Simulation summary

C$_{4}$H$_{4}$N$_{6}$O$_{7}$ (P$\bar{1}$, No. 2) by r²SCAN+rVV10 -> electron mass (at 12° from c) 8.7 m_e, electron mass (at 18° from [11−1]) 18 m_e, electron mass (at 4° from [1−10]) 35 m_e
Na$_{4}$Sc$_{3}$NpS$_{8}$ (R$\bar{3}$m, No. 166) by r2SCAN -> electron mass (in the ab plane) 0.62 m_e, electron mass (along c) 1.4 m_e
KInI$_{2}$ (P4/mmm, No. 123) by r²SCAN+rVV10 -> electron mass (in the ab plane) 0.22 m_e, electron mass (along c) 0.96 m_e
LiV(PO$_{4}$)F (P$\bar{1}$, No. 2) by r²SCAN+U -> electron mass (at 7° from b) 15 m_e
BaSrPuN3 (C2/c) by r2SCAN -> electron mass (at 15° from [101]) 1.5 m_e, electron mass (at 14° from [10−1]) 4.5 m_e, electron mass (along b) 5.5 m_e
Na4SmTm3Te8 (R-3m) by r²SCAN+rVV10 -> electron mass (in the ab plane) 0.42 m_e, electron mass (along c) 0.70 m_e
Rb$_{3}$Rh$_{2}$O$_{4}$ (Cmcm, No. 63) by r2SCAN -> electron mass (along c) 3.5 m_e
Ba$_{2}$TmInSe$_{5}$ (Cmc2$_{1}$, No. 36) by r²SCAN+rVV10 -> electron mass (along a) 0.18 m_e, electron mass (along c) 0.29 m_e, electron mass (along b) 0.52 m_e
ScSeO4 (Pc) by r2SCAN -> electron mass (at 9° from [101]) 1.7 m_e, electron mass (along b) 2.2 m_e, electron mass (at 14° from [10−1]) 8.0 m_e
Li$_{2}$LaCeSe$_{4}$ (P2/m, No. 10) by r²SCAN+rVV10 -> electron mass (normal to the bc plane) 0.64 m_e, electron mass (along b) 0.81 m_e, electron mass (along c) 0.84 m_e
NaAgFeF$_{6}$ (P4$_{2}$nm, No. 102) by r²SCAN+U -> electron mass (in the ab plane) 1.8 m_e, electron mass (along c) 17 m_e
AgAlBr$_{3}$Cl (P1, No. 1) by r²SCAN+rVV10 -> electron mass (at 17° from [1−10]) 0.37 m_e, electron mass (at 15° from the normal to the ab plane) 0.39 m_e, electron mass (at 11° from [110]) 0.40 m_e